Relaxed structures from a DFT study of Ti on Ga's site at the perfect basal screw dislocation in GaN (P63mc)

They can include metastable forms and reference structures, such as a clean host or a free molecule. Learned potentials proposed many of the starting structures, and made any amorphous part.

The defect in the dipole's cell (Ga287N288Ti, net moment 1 μB), relaxed in r2SCAN:
576
Lattice="16.6421 -15.5336 1.5917 16.5744 15.5336 -1.592 0 0 12.7345" pbc="T T T"
N 23.268 7.446 -0.7
Ga 10.368 8.076 -0.618
N 12.209 7.446 -0.471
Ga 21.43 8.094 -0.526
N 21.435 10.046 -0.501
Ga 12.214 10.663 -0.478
N 21.433 4.867 -0.425
Ga 12.22 5.497 -0.417
N 17.738 7.458 -0.414
Ga 15.898 8.091 -0.4
N 15.9 10.04 -0.399
Ga 17.739 10.68 -0.398
Ga 21.413 2.913 -0.279
N 15.905 4.864 -0.318
Ga 17.74 5.508 -0.333
N 17.735 12.63 -0.321
Ga 15.896 13.265 -0.292
N 12.204 2.262 -0.186
Ga 15.893 2.915 -0.152
N 17.725 2.273 -0.149
N 15.93 -0.319 0.133
Ga 17.756 0.328 0.11
N 21.461 -0.326 0.202
Ga 12.24 0.317 0.178
N 3.86 2.275 0.21
Ga 29.745 2.911 0.197
N 17.768 -2.904 0.327
Ga 15.929 -2.269 0.299
N 12.246 -2.918 0.387
Ga 21.467 -2.281 0.429
N 10.43 -0.324 0.375
Ga 23.284 0.306 0.355
N 26.011 2.236 0.351
Ga 10.413 -2.268 0.529
N 10.404 -5.498 0.648
Ga 7.609 2.903 0.564
N 7.612 4.852 0.616
Ga 26.049 5.485 0.616
Ga 23.311 -4.859 0.674
N 23.302 -2.906 0.663
Ga 6.7 -4.847 0.931
N 24.215 4.833 0.948
Ga 24.202 8.087 0.871
N 27.017 -5.509 0.956
N 6.69 -2.892 0.961
Ga 24.217 2.88 0.967
Ga 9.444 5.487 0.969
N 9.432 7.439 0.959
Ga 27.03 -2.281 1.086
N 20.501 7.458 1.078
Ga 13.135 8.084 1.128
N 13.139 10.032 1.119
Ga 20.504 10.68 1.109
N 28.862 -2.924 1.216
Ga 4.854 -2.27 1.173
N 9.393 2.248 1.243
N 13.147 4.858 1.199
Ga 20.502 5.508 1.17
N 14.976 7.452 1.192
Ga 18.662 8.094 1.171
N 18.664 10.045 1.184
Ga 14.976 10.674 1.196
N 27.055 -0.337 1.257
Ga 6.644 0.351 1.318
N 18.665 4.871 1.263
Ga 14.982 5.502 1.261
N 14.976 12.623 1.285
Ga 18.658 13.268 1.279
N 4.837 -0.319 1.391
Ga 28.859 0.315 1.43
N 20.474 2.27 1.359
Ga 13.135 2.911 1.396
Ga 18.65 2.92 1.419
N 32.537 -0.319 1.463
Ga 1.149 0.328 1.484
N 14.968 2.269 1.455
N 15.003 -13.264 1.726
N 18.69 -0.317 1.725
Ga 15 0.321 1.707
Ga 20.515 0.337 1.743
Ga 18.679 -12.612 1.754
N 13.176 -0.323 1.785
N 28.815 2.262 1.779
Ga 4.794 2.926 1.842
N 18.697 -10.661 1.913
Ga 15.015 -10.031 1.92
N 15.008 -2.91 1.906
Ga 18.694 -2.267 1.91
Ga 26.985 2.904 1.942
N 13.179 -10.675 1.983
Ga 20.534 -10.022 2.002
N 15.008 -8.081 1.992
Ga 18.694 -7.439 2.011
N 18.698 -5.489 2.002
Ga 15.009 -4.859 1.993
N 20.531 -2.904 2.02
Ga 13.17 -2.272 1.952
Ga 9.445 0.319 1.958
N 6.589 2.242 2.027
N 20.534 -8.073 2.1
Ga 13.168 -7.448 2.057
N 13.171 -5.499 2.072
Ga 20.538 -4.857 2.08
N 24.303 -0.329 2.077
N 9.463 -8.094 2.226
N 9.463 -2.905 2.162
N 26.994 4.85 2.169
Ga 6.663 5.489 2.198
Ga 24.237 -7.453 2.311
N 24.244 -5.499 2.287
Ga 9.472 -4.855 2.252
Ga 24.254 -2.27 2.267
N 7.634 -5.492 2.5
Ga 26.083 -4.866 2.534
Ga 7.64 -2.256 2.542
N 23.27 7.439 2.48
N 26.077 -2.917 2.633
N 10.388 4.849 2.6
Ga 23.272 5.483 2.556
Ga 10.366 8.08 2.565
N 23.198 2.232 2.707
N 12.207 7.448 2.713
Ga 21.432 8.09 2.655
N 21.436 10.043 2.682
Ga 12.21 10.666 2.705
N 3.921 -2.901 2.764
Ga 29.781 -2.274 2.835
N 7.688 -0.312 2.756
Ga 26.06 0.315 2.845
Ga 10.378 2.906 2.833
N 21.429 4.874 2.76
Ga 12.22 5.498 2.767
Ga 17.74 5.508 2.85
N 17.738 7.458 2.769
Ga 15.897 8.091 2.783
N 15.9 10.041 2.785
Ga 17.738 10.68 2.786
Ga 21.406 2.923 2.913
N 15.904 4.864 2.866
N 17.734 12.631 2.863
Ga 15.895 13.266 2.892
N 29.788 -0.325 3.006
Ga 3.901 0.34 3.033
N 12.204 2.262 2.998
N 17.724 2.274 3.034
Ga 15.892 2.915 3.031
N 2.076 -0.316 3.051
Ga 31.611 0.322 3.074
N 17.758 -13.259 3.324
Ga 15.927 -12.619 3.333
N 15.929 -0.318 3.316
Ga 17.757 0.328 3.29
N 21.447 -0.321 3.388
Ga 12.24 0.317 3.361
N 3.86 2.275 3.394
Ga 29.746 2.912 3.379
N 15.938 -10.669 3.499
Ga 17.773 -10.025 3.511
N 17.769 -2.903 3.509
Ga 15.93 -2.268 3.481
Ga 23.253 0.351 3.498
N 26.005 2.246 3.529
N 21.463 -10.657 3.595
Ga 12.251 -10.034 3.598
N 17.771 -8.075 3.596
Ga 15.931 -7.443 3.584
N 15.934 -5.493 3.586
Ga 17.772 -4.854 3.584
N 12.246 -2.918 3.57
Ga 21.464 -2.272 3.612
N 10.43 -0.324 3.558
N 12.239 -8.084 3.656
Ga 21.465 -7.443 3.707
N 21.469 -5.49 3.688
Ga 12.244 -4.865 3.669
Ga 10.413 -2.268 3.712
Ga 7.609 2.903 3.748
Ga 10.398 -7.451 3.803
N 10.404 -5.499 3.83
N 23.297 -2.898 3.842
N 7.613 4.853 3.799
Ga 26.052 5.494 3.8
N 23.302 -8.091 3.881
Ga 23.309 -4.852 3.856
N 27.013 -5.503 4.139
Ga 6.7 -4.847 4.114
N 6.69 -2.893 4.144
N 24.221 4.857 4.137
N 9.43 7.442 4.143
Ga 24.202 8.086 4.052
Ga 24.217 2.908 4.172
Ga 9.443 5.489 4.152
Ga 27.021 -2.271 4.265
N 20.5 7.463 4.262
Ga 13.134 8.086 4.312
N 13.136 10.035 4.302
Ga 20.504 10.68 4.291
N 28.853 -2.92 4.398
Ga 4.854 -2.27 4.356
N 27.037 -0.326 4.428
N 9.393 2.247 4.427
N 13.147 4.859 4.382
N 18.662 4.873 4.447
Ga 14.981 5.503 4.444
Ga 20.499 5.514 4.353
N 14.974 7.453 4.375
Ga 18.661 8.096 4.354
N 18.664 10.046 4.368
Ga 14.974 10.675 4.379
Ga 6.644 0.351 4.501
N 20.464 2.275 4.546
N 14.971 12.625 4.468
Ga 18.658 13.268 4.462
N 4.838 -0.319 4.575
N 32.535 -0.318 4.65
Ga 28.847 0.318 4.609
N 14.969 2.27 4.638
Ga 13.135 2.912 4.58
Ga 18.644 2.923 4.604
Ga 1.147 0.328 4.669
N 15.004 -13.263 4.91
Ga 18.679 -12.612 4.938
N 18.683 -0.316 4.909
Ga 14.999 0.322 4.89
Ga 20.506 0.342 4.925
N 13.176 -0.323 4.968
N 28.815 2.264 4.959
Ga 4.794 2.927 5.026
N 18.697 -10.661 5.097
Ga 15.015 -10.031 5.103
N 15.009 -2.909 5.089
Ga 13.17 -2.272 5.135
Ga 18.692 -2.266 5.093
Ga 9.445 0.319 5.142
Ga 26.988 2.91 5.119
N 13.18 -10.673 5.166
Ga 20.534 -10.021 5.186
N 15.008 -8.08 5.175
Ga 13.168 -7.447 5.24
Ga 18.695 -7.438 5.195
N 18.698 -5.488 5.185
Ga 15.009 -4.859 5.176
N 20.53 -2.901 5.204
N 24.288 -0.31 5.238
N 6.589 2.242 5.211
N 20.534 -8.072 5.284
N 13.171 -5.498 5.255
Ga 20.539 -4.853 5.263
N 9.463 -2.905 5.345
N 9.465 -8.087 5.409
Ga 9.472 -4.856 5.435
Ga 24.246 -2.251 5.444
N 26.996 4.855 5.351
Ga 6.663 5.49 5.381
Ga 24.236 -7.448 5.495
N 24.241 -5.492 5.47
N 7.634 -5.492 5.683
Ga 26.079 -4.857 5.716
Ga 7.64 -2.256 5.726
Ga 23.271 5.496 5.739
N 23.268 7.45 5.664
Ga 10.364 8.084 5.749
N 26.069 -2.908 5.814
N 10.388 4.85 5.783
Ga 21.431 8.094 5.839
N 3.921 -2.901 5.947
N 7.688 -0.312 5.939
N 23.195 2.258 5.88
N 21.427 4.885 5.943
N 12.205 7.45 5.896
N 21.435 10.046 5.866
Ga 12.207 10.67 5.889
Ga 29.774 -2.272 6.017
Ga 26.042 0.327 6.019
Ga 10.378 2.906 6.017
N 15.904 4.865 6.049
Ga 12.219 5.499 5.95
Ga 17.739 5.51 6.034
N 17.737 7.459 5.953
Ga 15.897 8.092 5.966
N 15.9 10.042 5.967
Ga 17.738 10.681 5.969
N 17.734 12.631 6.045
Ga 21.402 2.935 6.091
Ga 15.895 13.266 6.074
N 2.077 -0.316 6.234
N 29.774 -0.323 6.19
Ga 3.901 0.34 6.216
N 12.204 2.262 6.181
N 17.723 2.276 6.22
Ga 15.891 2.916 6.216
Ga 31.602 0.321 6.258
N 17.757 -13.259 6.508
Ga 15.925 -12.619 6.517
N 15.925 -0.318 6.5
Ga 12.241 0.317 6.545
Ga 17.752 0.33 6.472
N 21.443 -0.314 6.564
N 3.86 2.275 6.577
Ga 29.741 2.911 6.563
N 15.937 -10.669 6.683
Ga 17.773 -10.025 6.695
N 17.768 -2.903 6.693
Ga 15.929 -2.268 6.665
N 10.43 -0.324 6.742
Ga 23.246 0.381 6.673
N 26.005 2.256 6.703
N 21.463 -10.656 6.779
Ga 12.253 -10.033 6.781
N 12.241 -8.082 6.839
N 17.771 -8.075 6.779
Ga 15.931 -7.442 6.768
N 15.933 -5.492 6.77
Ga 17.772 -4.853 6.767
N 12.246 -2.917 6.754
Ga 21.463 -2.263 6.793
Ga 21.466 -7.44 6.891
N 21.472 -5.487 6.871
Ga 12.244 -4.864 6.852
Ga 10.413 -2.268 6.896
Ga 7.609 2.903 6.931
Ga 10.4 -7.447 6.987
N 10.404 -5.496 7.014
Ga 23.31 -4.841 7.04
N 23.299 -2.882 7.028
N 7.612 4.853 6.982
Ga 26.052 5.497 6.981
N 23.302 -8.09 7.064
Ga 24.203 8.09 7.235
N 27.009 -5.497 7.322
Ga 6.7 -4.847 7.297
N 6.69 -2.892 7.328
N 24.222 4.87 7.316
Ga 9.443 5.489 7.335
N 9.43 7.442 7.325
Ga 27.01 -2.268 7.448
Ga 24.214 2.917 7.351
N 20.5 7.465 7.447
Ga 4.854 -2.27 7.54
Ga 20.498 5.517 7.537
Ga 13.134 8.086 7.494
Ga 18.66 8.097 7.538
N 13.138 10.035 7.483
Ga 20.504 10.681 7.475
N 28.846 -2.916 7.583
N 27.008 -0.321 7.615
N 9.393 2.248 7.61
N 13.147 4.859 7.565
N 18.663 4.874 7.631
Ga 14.981 5.503 7.628
N 14.975 7.453 7.558
N 18.663 10.047 7.551
Ga 14.975 10.675 7.561
N 14.974 12.625 7.65
Ga 18.658 13.268 7.645
Ga 6.644 0.351 7.685
N 20.469 2.278 7.73
N 4.838 -0.319 7.758
N 32.535 -0.318 7.829
Ga 28.834 0.316 7.795
N 14.968 2.27 7.823
Ga 13.135 2.912 7.763
Ga 18.645 2.924 7.788
Ga 1.147 0.329 7.851
N 15 -13.263 8.094
Ga 18.679 -12.611 8.121
N 18.679 -0.315 8.09
Ga 14.999 0.322 8.075
Ga 20.499 0.343 8.096
N 28.807 2.262 8.146
N 13.176 -0.323 8.152
Ga 4.794 2.927 8.209
N 18.697 -10.661 8.281
Ga 15.014 -10.031 8.287
N 15.009 -2.909 8.273
Ga 13.17 -2.272 8.319
Ga 18.691 -2.266 8.276
Ga 9.445 0.319 8.325
Ga 26.98 2.906 8.299
N 13.179 -10.675 8.35
Ga 20.534 -10.02 8.369
N 15.008 -8.081 8.359
Ga 13.168 -7.447 8.425
Ga 18.694 -7.439 8.378
N 13.171 -5.498 8.439
N 18.697 -5.488 8.368
Ga 15.009 -4.858 8.359
Ga 20.538 -4.855 8.444
N 20.529 -2.902 8.384
N 6.589 2.242 8.394
N 20.534 -8.071 8.467
N 9.463 -2.904 8.529
N 24.224 -0.282 8.47
N 26.993 4.851 8.535
N 9.467 -8.084 8.593
Ga 9.472 -4.854 8.619
Ga 24.233 -2.234 8.641
Ga 6.663 5.489 8.564
Ga 24.235 -7.447 8.678
N 24.241 -5.491 8.652
N 23.268 7.453 8.849
N 7.634 -5.489 8.867
Ga 26.076 -4.851 8.9
Ga 7.64 -2.256 8.909
Ga 23.27 5.501 8.916
Ga 10.366 8.08 8.929
N 26.06 -2.897 9.002
N 23.216 2.271 9.048
N 10.388 4.85 8.966
Ga 21.43 8.096 9.024
N 3.921 -2.9 9.131
N 7.688 -0.312 9.123
N 21.429 4.884 9.127
Ga 12.22 5.498 9.134
N 12.207 7.448 9.079
N 17.738 7.459 9.137
N 21.435 10.047 9.051
Ga 12.212 10.667 9.071
Ga 29.778 -2.272 9.198
Ga 26.043 0.316 9.224
Ga 10.377 2.906 9.2
N 15.904 4.865 9.233
Ga 17.739 5.51 9.218
Ga 15.897 8.091 9.15
N 15.9 10.041 9.151
Ga 17.738 10.681 9.153
N 17.734 12.631 9.229
Ga 21.413 2.933 9.272
Ga 15.895 13.266 9.257
N 2.077 -0.315 9.417
N 29.783 -0.323 9.364
Ga 3.901 0.34 9.399
Ga 31.607 0.322 9.437
N 12.204 2.262 9.365
N 17.723 2.275 9.403
Ga 15.891 2.916 9.399
N 17.756 -13.259 9.691
Ga 15.925 -12.618 9.7
N 15.928 -0.318 9.685
N 21.441 -0.325 9.735
Ga 12.24 0.317 9.729
Ga 17.755 0.329 9.657
Ga 29.741 2.912 9.746
Ga 15.929 -2.268 9.849
N 3.86 2.275 9.761
N 15.937 -10.669 9.866
Ga 17.773 -10.025 9.878
N 12.246 -2.917 9.938
N 17.768 -2.903 9.876
N 10.43 -0.324 9.926
N 26.002 2.249 9.902
N 21.463 -10.656 9.962
Ga 12.252 -10.034 9.965
N 12.24 -8.084 10.023
N 17.771 -8.075 9.962
Ga 15.93 -7.443 9.951
N 15.933 -5.493 9.953
Ga 12.244 -4.864 10.036
Ga 17.772 -4.854 9.951
Ga 21.459 -2.282 9.978
Ti 23.244 0.417 10.012
Ga 21.465 -7.442 10.074
N 21.47 -5.488 10.055
Ga 10.413 -2.268 10.08
Ga 7.609 2.903 10.115
N 23.302 -8.09 10.247
Ga 10.4 -7.445 10.17
N 10.404 -5.495 10.198
Ga 23.31 -4.848 10.225
N 23.298 -2.89 10.221
N 7.613 4.853 10.166
Ga 26.061 5.501 10.166
Ga 24.202 8.088 10.421
N 27.014 -5.502 10.499
Ga 6.7 -4.846 10.482
N 6.69 -2.892 10.512
Ga 24.238 2.958 10.51
N 24.222 4.88 10.503
Ga 9.444 5.488 10.518
N 9.432 7.441 10.508
Ga 27.025 -2.27 10.632
N 20.501 7.462 10.631
Ga 4.854 -2.27 10.723
N 13.147 4.858 10.749
Ga 20.501 5.513 10.722
N 14.976 7.452 10.742
Ga 13.135 8.084 10.678
Ga 18.661 8.096 10.722
N 13.139 10.032 10.667
N 18.664 10.046 10.735
Ga 14.976 10.674 10.745
Ga 20.504 10.681 10.659
N 28.858 -2.92 10.764
N 27.049 -0.326 10.79
N 9.393 2.248 10.794
N 18.665 4.872 10.815
Ga 14.982 5.502 10.812
N 14.977 12.624 10.834
Ga 18.658 13.268 10.829
N 4.838 -0.319 10.942
Ga 6.644 0.351 10.868
N 20.469 2.27 10.908
Ga 13.135 2.911 10.947
N 32.536 -0.318 11.012
Ga 1.148 0.328 11.034
Ga 28.856 0.316 10.974
N 14.968 2.27 11.006
Ga 18.646 2.923 10.971
N 15 -13.263 11.276
Ga 18.679 -12.612 11.305
N 13.176 -0.323 11.336
N 18.687 -0.318 11.277
Ga 15 0.322 11.259
Ga 20.502 0.337 11.297
N 28.815 2.262 11.33
Ga 4.794 2.926 11.393
N 13.178 -10.674 11.534
N 18.697 -10.661 11.464
Ga 15.014 -10.031 11.471
N 15.008 -8.081 11.543
Ga 15.009 -4.859 11.543
N 15.008 -2.909 11.457
Ga 13.17 -2.272 11.503
Ga 18.69 -2.27 11.462
Ga 9.445 0.319 11.509
Ga 26.987 2.899 11.498
Ga 20.534 -10.021 11.552
Ga 13.167 -7.448 11.609
Ga 18.694 -7.439 11.562
N 13.171 -5.499 11.623
N 18.697 -5.489 11.552
Ga 20.538 -4.858 11.63
N 20.528 -2.903 11.572
N 6.589 2.242 11.578
N 20.534 -8.072 11.65
N 9.463 -2.905 11.713
N 24.371 -0.356 11.691
N 26.993 4.846 11.719
Ga 6.663 5.488 11.748
N 9.467 -8.084 11.776
N 24.246 -5.497 11.836
Ga 9.472 -4.855 11.803
Ga 24.276 -2.283 11.832
Ga 24.237 -7.451 11.861
N 7.634 -5.491 12.051
Ga 26.09 -4.871 12.084
Ga 7.64 -2.256 12.093
Ga 23.268 5.496 12.114
N 26.094 -2.929 12.185
N 23.202 2.187 12.214
N 10.388 4.849 12.15
N 3.921 -2.9 12.315
N 7.688 -0.312 12.307
Ga 29.781 -2.274 12.383
Ga 26.086 0.294 12.416
Ga 10.377 2.906 12.384
N 2.077 -0.315 12.6
N 29.787 -0.325 12.552
Ga 3.901 0.34 12.583
Ga 31.611 0.321 12.623
N 17.757 -13.259 12.874
Ga 15.925 -12.619 12.883
N 15.937 -10.669 13.049
N 21.463 -10.657 13.146
Ga 12.252 -10.036 13.15
Ga 17.773 -10.026 13.062
N 17.771 -8.076 13.146
Ga 15.931 -7.443 13.135
N 15.933 -5.493 13.137
Ga 17.772 -4.855 13.136
N 12.239 -8.085 13.207
N 21.47 -5.492 13.239
Ga 12.244 -4.865 13.22
Ga 21.465 -7.445 13.258
N 23.302 -8.092 13.431
Ga 10.399 -7.449 13.357
